Calculated properties

compound; symmetry; theory; remark; enthalpy of formation [eV per atom]
Ti2CoP; Amm2; DFT-PBEsol; -; -0.91
Ag2LaInSi (silver lanthanum indium silicide); I4mm; DFT-HSE06; doubtful: it includes the strain energy of another functional's geometry; -0.42
ordered Si0.5Ge2.5Sb4; Cc; vdW-DF-cx; doubtful: it includes the strain energy of another functional's geometry; 0.25
TiSnTaSe6 (titanium tin tantalum selenide); P3m1; r2SCAN+D3(BJ); -; -0.85